MS-B86bl gives Al1 Ga1 In2 S4 (C2, no. 5) (C2 site ordering, fraction of unlike pairs = 33%) (remark: doubtful: it includes the strain energy of another functional's geometry) an energy relative to the C2 order with 100% unlike pairs of -0.974 meV/atom.
HSE06 hybrid DFT gives Br4 Cs1 In2 Rb1 (P1, no. 1) (remark: doubtful: it includes the strain energy of another functional's geometry) an energy relative to the C2 order with 100% unlike pairs of -2.662 meV/atom.
r2SCAN meta-GGA predicts that Ag1 Al1 Se2 Si1 Te2 (C2, no. 5) (C2 site ordering, fraction of unlike pairs = 33%) has an energy relative to the C2 order with 100% unlike pairs of 25.74 meV/atom.
r2SCAN meta-GGA predicts that Al1 Ga1 K2 Se4 (C2, no. 5) (C2 site ordering, fraction of unlike pairs = 33%) has an energy relative to the C2 order with 100% unlike pairs of -1.283 meV/atom.